{"formula": "adsorbate-free Ge(100) with buckled Ge-Ge dimers in a p(2×2) arrangement", "case": "surface Ge atom (bonded to 3 Ge, and to N of the adsorbate; 0.5 Å below the adsorbate-free surface's top heavy atom) beside intact adsorbed SiMe3(NMe2), surface coverage 0.78 nm⁻²", "xc": "r²SCAN ΔSCF on r²SCAN+rVV10 geometries", "remark": "its lab check passed, but had no case like this; a 3p hole stands in for the 3d one", "binding energy Eb of the germanium 3d5/2 level with respect to the vacuum level of the surface without adsorbates (calibrated to one measured line) [eV]": 34.16, "germanium 3d5/2 core-electron binding energy shift (ΔCEBE) from the same level in the substrate [eV]": 0.36, "initial-state contribution to the Ge 3d5/2 core-level shift relative to the substrate peak [eV]": 0.25, "core-hole screening contribution to the Ge 3d5/2 BE shift relative to the substrate signal [eV]": 0.11}
{"formula": "decomposition of adsorbed BOC(CH3)(CHC(CH3)(O)) to adsorbed acetylacetonate and adsorbed atomic boron on the (321) surface of molybdenum", "case": "acac: acetylacetonate", "xc": "harmonic transition-state theory on r²SCAN+rVV10//rev-vdW-DF2", "remark": "the same calculation in rev-vdW-DF2 missed its lab check on barriers", "log10(kf/s⁻¹) at 200 °C": 7.3, "log10(kf/s⁻¹) at 300 °C": 8.3, "log10(kf/s⁻¹) at 400 °C": 9.0, "log10 of the backward rate constant in site⁻¹ s⁻¹ at 300 °C and unit coverages": 5.3}
{"formula": "neutral Ca atom interacting with a neutral Br atom in vacuum", "case": "lowest electronic state found, relative to the separated-atom limit", "xc": "scalar-relativistic MP2", "remark": "not checked against measurements", "pair potential V(r) at r = 0.4 Å [eV]": 2491.2, "pair potential V(r) at r = 0.45 Å [eV]": 1767.6, "pair potential V(r) at r = 0.5 Å [eV]": 1274.2, "pair potential V(r) at r = 0.6 Å [eV]": 720.9, "pair potential V(r) at r = 0.7 Å [eV]": 447.2, "pair potential V(r) at r = 0.8 Å [eV]": 292.0}
{"formula": "IGZO (InGaZnO4)", "sg": "P2/m", "case": "Zn–vacancy complex (Zn_Ga–Va_O), Ga and Zn ordered in rows, charge +1, on the O site with 2 Ga at 1.88 to 2.15 Å and 2 Zn at 1.97 Å, atom: O with 1 Zn at 1.94 Å and 3 In at 2.19 to 2.22 Å, 1.9 Å from the defect", "xc": "PBEsol ΔSCF on r²SCAN geometries", "remark": "such values missed their lab check", "O 1s XPS chemical shift vs. the equivalent site in the defect-free crystal [eV]": 0.20, "ΔEB(O 1s) relative to the perfect-crystal O site average [eV]": 0.07}
{"formula": "Si28B6P4O75 model of BPSG with three B and two P for every 14 Si", "case": "reaction P=O + H2O → P(OH)-OH of one molecule with one P=O bond, average of 3 typical bonds", "xc": "rev-vdW-DF2 on r²SCAN+rVV10 geometries", "remark": "barely checked against measurements; the glass is a bond-switching model; probably about 0.2 eV too low, to judge by coupled cluster on molecules", "relative TS energy ΔETS (w.r.t. the gas-phase reactant and guest-free glass) [eV]": 0.84}
{"formula": "the reaction Ta(NH2)F5* → TaF5* + NH2* on N-terminated ε-TaN(10-11)", "xc": "harmonic transition-state theory on rev-vdW-DF2", "remark": "this method missed its lab check on barriers; the barrier may be far too high, as the path may not begin at the reactant's lowest pose", "log10 of the backward rate constant in site⁻¹ s⁻¹ at 300 °C and unit coverages": -5.5}
{"formula": "oxidation of the In–Sb bond in the InSb cluster model In(OH)2(H2O)-SbH2 by H2O2 in aqueous solution", "case": "3 extra explicit H2O, [etchant] = 1 M, multistep oxidation pathway", "xc": "ωB97M-V/C-PCM//B3LYP-D4", "remark": "this method missed its lab check; probably too high, as this functional overestimates saddles with a long O-O bond; the metal has fewer neighbors than in many solids, so may react far more easily than its film; the metal may hold too few waters; ωB97M-V's barriers on metals are below measured ones", "Gibbs free energy of activation ΔG‡ at 25 °C for the greatest climb from the reactants or any previously reached minimum [kJ mol⁻¹]": 122.0, "log10 of the reaction rate per bond in 1/s from the Eyring equation at 25 °C with 1 M etchant": -8.6}
{"formula": "ordered Hf0.5Zr0.5O2", "sg": "Pc", "case": "Al replacing Hf (Al_Hf), polar orthorhombic, layer-by-layer Hf/Zr ordering on (001), defect charge -1", "xc": "DFT-r2SCAN", "remark": "such values missed their lab check, which had only other elements; the frozen core may make Hf's shifts 10 to 20% too large", "initial-state shift in Hf 4f core-electron binding energy (ΔCEBE) from its perfect-crystal value, for a single atom 3.5 Å from the defect center [eV]": -0.10, "initial-state shift in Hf 4f core-electron binding energy (ΔCEBE) from its perfect-crystal value, for a single atom 3.6 Å from the defect center [eV]": -0.18, "initial-state shift in Hf 4f core-electron binding energy (ΔCEBE) from its perfect-crystal value, for a single atom 3.7 Å from the defect center [eV]": -0.39}
{"formula": "tetragonal P4mm PbTiO3(001) ferroelectric capacitor with Pt(001) electrodes under short-circuit boundary conditions", "case": "17 cation planes thick, ending in PbO, fcc Pt strained to fit the film, single domain, with Ba in place of all the outermost cations at its top interface, polarized away from the top interface", "xc": "r²SCAN+rVV10", "remark": "not checked against measurements; an interface reacted", "Pz(E = 0) of the mid-film structure [μC/cm2]": 85.2, "electric flux density at the center of the film [μC/cm2]": 84.1, "mid-film ε⊥ (vs. bulk clamped to the film's in-plane lattice) [%]": -0.7}
{"formula": "amorphous mixed oxide of indium, gallium and zinc in the atomic proportions 1:2:1", "case": "O atom (of a hydroxyl; neighbours Ga at 1.87 Å (which has 4 O), Zn at 1.98 Å (4 O); H at 0.987 Å; 0.99 Å from the defect) at interstitial H (charge +1; as a hydroxyl; nearest metals Zn at 2.4 Å, Ga at 2.4 Å, In at 2.4 Å, Ga at 2.8 Å and In at 2.8 Å), broadening = 1 eV, energy calibrated to expt. ZnO peak", "xc": "LAK with a full core hole on r²SCAN geometries", "remark": "such values missed their lab check; a learned potential made the glass", "oxygen K-edge photoabsorption onset (defined by σ reaching 0.25 Mb) [eV]": 533.87, "center of mass of the O K-edge XAS spectrum between 528 and 548 eV [eV]": 539.59, "O K-edge XANES peak energy (peak 1 of 2) [eV]": 537.6, "energy of the 2nd of 2 peaks in the O K-edge XANES [eV]": 541.8}
{"formula": "amorphous mixed oxide of indium, gallium and zinc in the atomic proportions 3:1:2", "case": "O atom (neighbours Ga at 1.88 Å (which has 4 O), In at 2.20 Å (5 O), In at 2.25 Å (6 O), In at 2.33 Å (5 O); 2.71 Å from the defect) at an O vacancy holding one H (charge +1; as H on metal; the missing O was bonded to 3 In; nearest metals In at 2.0 Å, In at 2.0 Å, In at 2.2 Å, Ga at 3.5 Å and Zn at 3.7 Å)", "xc": "LAK on r²SCAN geometries", "remark": "such values missed their lab check; a learned potential made the glass", "C_Q (e²qQ/h) of ¹⁷O [MHz]": -2.40, "asymmetry parameter η of the electric field gradient tensor": 0.79}
{"formula": "gas-phase dissociation GaMe3(PH3)⁻ → GaMe3⁻ + PH3", "xc": "ωB97M-V//ωB97X-D3(BJ)", "remark": "not checked against measurements; the ion is at best metastable; a dipole-bound anion wouldn't show in this basis", "dissociation energy D_0 [eV]": 0.18}
{"formula": "AlAs", "sg": "F-43m", "case": "antiphase boundary on (110), after sliding sideways from the ideal structure, under 2% compressive biaxial strain in the plane, repeated every 30 Å", "xc": "TASK on r²SCAN geometries", "remark": "not checked against measurements", "calculated band gap reduction [eV]": 0.526, "ΔEv relative to the perfect crystal [eV]": 0.432, "conduction band minimum relative to that of the pristine bulk [eV]": -0.095}
{"formula": "magnesium aluminate spinel", "case": "Mo replacing Mg (Mo_Mg)", "xc": "DD-RSH-CAM", "emission bandwidth at room temperature for hole capture by a center of charge +1 [eV]": 0.88}
{"formula": "O at the (11-21)[1-100] symmetric tilt boundary in hexagonal close-packed Ru", "case": "solute in interstitial positions, 4.77 per nm² of boundary area", "xc": "LAK + Landauer transport", "remark": "the same calculation in r2SCAN missed its lab check on pure metals' clean boundaries; the solute changed the boundary's structure", "change in specific resistance relative to the clean grain boundary [fΩ m²]": 0.337, "area-normalized resistance [fΩ m²]": 0.735, "mean electron reflectivity [%]": 53.6, "area-normalised Landauer conductance, G/A [×10¹⁵ S/m²]": 0.7296}
{"formula": "reaction Al(N(CH3)2)(Cp)* → Al(Cp)* + N(CH3)2* on Al-terminated Al3Ta(110)", "xc": "optB88-vdW//rev-vdW-DF2", "remark": "the same calculation in rev-vdW-DF2 missed its lab check", "forward activation barrier from the adsorbed reactant [eV]": 1.12}
{"formula": "PhSH adsorbed on β-Si3N4(0001) with 6.0 NH2 and 6.0 NH per nm²", "case": "coverage 0.67 per nm², intact", "xc": "r²SCAN+rVV10", "shortest H-bond distance r(H···N), adsorbate S-H donor [angstrom]": 2.21, "maximum change in S–H bond length upon adsorption [angstrom]": 0.016}
{"formula": "zincblende boron phosphide", "case": "Y replacing B (Y_B), RTA at T = 300 K, 1×10²⁰ cm⁻³ neutral defects, Y displaced from the lattice site after relaxation", "xc": "r²SCAN + T-matrix and Boltzmann transport", "remark": "this method missed its lab check; may not be converged in the phonon mesh", "50% accumulation frequency of the lattice thermal conductivity [THz]": 4.8, "mean free path below which phonons carry 50% of the heat [nm]": 99}
{"formula": "gaseous AlH(NHtBu)", "case": "name: (tert-butylamido)hydridoaluminium", "xc": "binary-encounter-Bethe (BEB) theory on Hartree-Fock orbitals with an ωB97M-V threshold", "remark": "not checked against measurements", "total electron-impact ionization cross section at the peak [Å²]": 16.4, "electron energy at which the ionization cross section peaks [eV]": 70}
{"formula": "SiCl4 adsorbed on H-terminated Si(111), with one H on each top Si atom", "case": "intact molecule, surface coverage 0.87 nm^-2", "xc": "RPA@PBEsol//r²SCAN+rVV10", "remark": "not checked against measurements", "ΔE_ads (negative means binding) [eV]": -0.23}
{"formula": "amorphous mixed oxide of indium, gallium and zinc in the atomic proportions 2:1:2", "case": "random O atom, defect-free", "xc": "r²SCAN with half a core hole", "remark": "such values missed their lab check; a learned potential made the glass", "mean O K-edge absorption onset over 32 sites (cross-section threshold 0.25 Mb, 1 eV broadening, calibrated to the measured ZnO peak) [eV]": 531.85, "minimum O K-edge absorption onset over 32 sites (cross-section threshold 0.25 Mb, 1 eV broadening, calibrated to the measured ZnO peak) [eV]": 530.82, "maximum O K-edge absorption onset over 32 sites (cross-section threshold 0.25 Mb, 1 eV broadening, calibrated to the measured ZnO peak) [eV]": 533.02, "SD (1σ) of the O K-edge XANES onset energy over 32 sites [eV]": 0.59, "average O K-edge NEXAFS onset energy (4 sites each bonded to 2 Ga and 1 Zn, 0.25 Mb cross-section criterion, 1 eV broadening, aligned using the experimental ZnO peak) [eV]": 532.65, "average O K-edge NEXAFS onset energy (3 sites each bonded to 1 Ga and 3 Zn, 0.25 Mb cross-section criterion, 1 eV broadening, aligned using the experimental ZnO peak) [eV]": 532.64}
{"formula": "gas-phase dissociative ionization e⁻ + InMe(OAc) → InMe⁺ + OAc + 2 e⁻", "xc": "B2GP-PLYP-D3(BJ)//ωB97X-D3(BJ)", "remark": "not checked against measurements", "reaction threshold energy from thermochemistry at 0 K [eV]": 10.17}
{"formula": "gaseous WFCl3", "case": "name: trichlorofluorotungsten", "xc": "binary-encounter-Bethe (BEB) theory on Hartree-Fock orbitals with an ωB97M-V threshold", "remark": "not checked against measurements; Hartree-Fock's electronic state may differ from DFT's", "70 eV total electron ionisation (EI) cross-section [Å²]": 13.8, "100 eV total electron ionisation (EI) cross-section [Å²]": 13.5, "200 eV total electron ionisation (EI) cross-section [Å²]": 10.9, "500 eV total electron ionisation (EI) cross-section [Å²]": 6.50, "1000 eV total electron ionisation (EI) cross-section [Å²]": 3.97}
{"formula": "bare AlN(10-10)", "case": "band of the symmetric C-H stretch of CH3 bonded to Al and Si (one mode per cell) at the reacting site after the step SiMe3(NMe2) → SiMe3* + NMe2*, 0.9 nm² surface cell", "xc": "DFT-PBEsol", "remark": "the product may have lower forms", "avg. bond length (stretching bonds) [angstrom]": 1.115}
{"formula": "electron-impact fragmentation of TeCl(NH2) gas into the positive ion TeCl⁺ and the negative ion NH2⁻", "xc": "ωB97M-V//ωB97X-D3(BJ)", "remark": "not checked against measurements", "reaction threshold energy from thermochemistry at 0 K [eV]": 10.55}
{"formula": "Si in place of one W atom 3.1 Å below the Si-terminated tetragonal WSi2(112) surface", "case": "Si shifts off the site during geometry optimization", "xc": "RPBE on rescaled rev-vdW-DF2 geometries", "remark": "the same calculation in rev-vdW-DF2 missed its lab check on pure metals; a host atom moved far off its site", "formation energy of substitutional Si on the W site (referenced to the elemental solids) [eV]": 2.87, "energy of segregation from the corresponding site 5.1 Å deep to this site (negative if favorable) [eV]": -0.61}
{"formula": "gaseous Ni(EtCp)(OH)", "case": "name: (ethylcyclopentadienyl)(hydroxo)nickel", "xc": "PBE0-D3(BJ)//ωB97X-D3(BJ)", "remark": "the singlet is spin-contaminated, so the true gap is probably about twice this", "singlet–triplet splitting ΔEST (singlet minus triplet, no ZPE) [eV]": 0.46}
{"formula": "MgZn2-type Cu2Cd", "case": "r2SCAN-relaxed structure", "xc": "PBEsol + Boltzmann transport with a constant mean free path", "remark": "the same calculation in r2SCAN missed its lab check", "apparent carrier conc. n_Hall at 295 K (from magnitude of avg. RH) [×10²² cm⁻³]": 9.29, "μ_Hall/ℓ (T = 295 K, MFP ℓ in nm) [cm²/(V s)]": 0.714}
{"formula": "Rh(211) with adsorbed CHC(O)CHC(C)O", "xc": "rev-vdW-DF2", "minimum adsorbate–surface C–Rh distance [angstrom]": 1.98, "minimum adsorbate–surface O–Rh distance [angstrom]": 2.08, "longest intra-adsorbate C-C bond length [angstrom]": 1.49, "longest C–O bond in the adsorbed species [angstrom]": 1.31, "intra-adsorbate C–H bond length [angstrom]": 1.10}
{"formula": "monoclinic (P21/c) HfO2 with Al on 12.5% of the cation sites and compensating vacancies on 3.12% of the O sites, with the dopants filling adjacent cation planes in turn, normal to the polar phase's a axis", "case": "fully relaxed Hf28Al4O62 supercell", "xc": "HSE06 on r²SCAN+rVV10 geometries", "remark": "not checked against measurements", "relative energy with respect to the ferroelectric Pca2_1 phase [meV per formula unit]": -74.8}
{"formula": "gas-phase dissociative electron attachment e⁻ + Te(SiMe3)F → TeF + SiMe3⁻", "xc": "B2GP-PLYP-D3(BJ)//ωB97X-D3(BJ)", "remark": "not checked against measurements", "reaction threshold energy from thermochemistry at 0 K [eV]": 2.07}
{"formula": "amorphous mixed oxide of indium, gallium and zinc in the atomic proportions 1:1:2", "case": "Zn atom (bonded to 4 O at 1.92 to 2.06 Å), pristine structure from quench run 3", "xc": "DFT-r2SCAN", "remark": "such values missed their lab check; a learned potential made the glass", "C_Q(⁶⁷Zn) [MHz]": 29.5, "asymmetry parameter η of the electric field gradient tensor": 0.33}